We ran r2SCAN-L on the neutral V_Ta defect (11-fold site) in orthorhombic ordered Ta5Ge2.5Si0.5 (F222, no. 22) (32-atom simulation cell) and found that its density of states within about 0.4 eV of the Fermi energy is 0.351 states/eV per atom.
We ran hybrid DFT (HSE06) on a (100)-oriented tetragonal BiCa4Te2I surface (I4/mmm, no. 139) (12.7-Å-thick slab) and found that its average nearest-neighbor distance is 3.137 angstrom, its separation of the film's two opposite outermost atomic planes is 10.03 angstrom and its smallest interatomic separation is 3.067 angstrom.
We ran DFT (r2SCAN) on the neutral V_Cs defect (next to 2 Cs, 6 Rb and 6 Sb) in rhombohedral CuRb2Cs3Sb2 (R-3m, no. 166) (relative to the pure elements, supercell of 32 atoms) and found that its formation enthalpy is 0.89 eV.
We ran hybrid DFT (HSE06) on a slab model of the (110) surface of Hf4C3N (~11 Å slab cut parallel to {100} of the cubic parent structure, with O occupying the outermost C sites) and found that its density of states within about 0.2 eV of the Fermi energy is 0.345 states/eV per atom.
When Cr3N2 (R-3c) is calculated with DFT (r2SCAN), the mean atomic volume is 9.0 A^3/atom.
When the Se_Cl defect in tetragonal cesium sodium iron chloride (Cs2NaFeCl6) (I4/mmm, no. 139) (1-in-18 replacement) is calculated with r2SCAN+rVV10, the total spin moment m_s of the cell is 14 Bohr magnetons and the largest atomic spin magnetic moment is 4.063 Bohr magnetons.
When monoclinic SnZrS2Se2 (C2/m, no. 12) is calculated with rVV10, the bulk modulus K is 35 GPa.
As measured, Pd3Mn2 (phase not stated) has an ordered moment of 4.3 μB (for Mn, neutron diffraction). We ran DFT (PBEsol) on tetragonal Pd3Mn2 (I4/mmm, no. 139) (remark: not the ground state) and found that its density of states within about 0.2 eV of the Fermi energy is 0.507 states/eV per atom, its spin polarisation of the electronic states near the Fermi level is -20.94 % and its largest atomic spin magnetic moment is 3.890 Bohr magnetons.
We ran DFT (PBEsol) on the neutral Ca_Ga defect in orthorhombic Ga2InCa5 (Fmmm, no. 69) (32-atom simulation cell) and found that its density of states within about 0.4 eV of the Fermi energy is 0.812 states/eV per atom.
We ran DFT (r2SCAN) on the neutral V_Hf defect (8-fold site) in rhombohedral Hf2Te3 (R-3, no. 148) (30-atom simulation cell) and found that its density of states within about 0.4 eV of the Fermi energy is 0.407 states/eV per atom.
When the neutral V_I defect (site 1 of 2) in tetragonal NbCs2ClI5 (I4mm, no. 107) (relative to the pure elements, supercell of 36 atoms) is calculated with DFT (PBEsol), the formation enthalpy is 1.76 eV.
We ran optB88-vdW on trigonal Bi2PbO6 (P-31m, no. 162) and found that its single-crystal elastic constant C44 is 36.80 GPa, its Poisson's ratio (Voigt–Reuss–Hill average) is 0.314, its polycrystalline P-wave velocity is 3.933 km/s, its transverse elastic wave velocity in the polycrystal is 2.049 km/s and its Debye temperature Θ_D from the average sound velocity is 266.7 K.
When a (11-20)-oriented rhombohedral BiYLaTe surface (R3m, no. 160) (4.5-Å-thick slab) is calculated with r2SCAN+SOC, the density of states within about 0.2 eV of the Fermi energy is 0.722 states/eV per atom.
When tetragonal InAu2Ni (P4/mmm, no. 123) is calculated with DFT (PBEsol), the density of states within about 0.4 eV of the Fermi energy is 0.467 states/eV per atom.
When CrRu3Al2 (Cmmm) is calculated with WC, the density of states within about 0.4 eV of the Fermi energy is 0.639 states/eV per atom, the spin polarisation of the electronic states near the Fermi level is 40.64 % and the largest atomic spin magnetic moment is 1.166 Bohr magnetons.
When the In_Fe defect in alpha′-FeCo (1-in-16 replacement) is calculated with PBEsol+DMFT, the largest persistent d-electron local moment in the paramagnet is 2.376 Bohr magnetons and the largest unscreened (instantaneous) d-shell local moment is 2.650 Bohr magnetons.